DFT results

We ran HSE on interstitial Cr in diamond cubic Si (Fd-3m) (charge +1, spin 5/2, about Td symmetry, nucleus: Si with 4 Si at 2.33 to 2.42 Å and 1 Cr at 2.47 Å, 2.47 Å from the atom with the most spin, mean of 4 alike) and found that its Voronoi spin population of the atom is 0.091 electrons, its PAW-sphere s spin population of the atom is -0.004 electrons, its net p-electron spin within the atom's projector augmented-wave sphere is 0.017 electrons and its integrated d spin density inside the atomic PAW sphere is 0.009 electrons. We ran DD-PBE0 on HSE06 geometries on La on Hf's site in monoclinic HfO2 (P21/c) (charge +1, spin 1, about C1 symmetry, nucleus: Hf with 7 O at 2.02 to 2.29 Å, 3.92 Å from the atom with the most spin) (remark: a lower, rearranged state exists) and found that its Voronoi spin population of the atom is 0.005 electrons. We ran DD-PBE0 on HSE06 geometries on Cu on Si's site in 4H-SiC (P63mc) (4H polytype, charge -2, spin 1/2, on the hexagonal site of Si, about Cs symmetry, nucleus: Si with 4 C at 1.81 to 1.91 Å, 3.08 Å from the atom with the most spin, mean of 2 alike) and found that its Voronoi spin population of the atom is 0.004 electrons. We ran DD-PBE0 on HSE06 geometries on hafnium on the silicon site neighboring interstitial hydrogen (Hf_{Si}–Hᵢ) in quartz (SiO₂) (P3₂21, #154) (charge 0, spin 1/2, about C1 symmetry, nucleus: Hf with 4 O at 1.91 to 1.93 Å and 1 H at 2.34 Å, part of the defect, 2.34 Å from the atom with the most spin) (remark: this charge is never the stable one) and found that its Voronoi spin population of the atom is 0.008 electrons. We ran r2SCAN on HSE06 geometries on a silicon self-interstitial (Siᵢ) in beta-Si₃N₄ (P6₃/m, #176) (charge +3, spin 1/2, about Cs symmetry, nucleus: N with 3 Si at 1.76 to 1.80 Å, 2.29 Å from the atom with the most spin) and found that its Voronoi spin population of the atom is 0.125 electrons.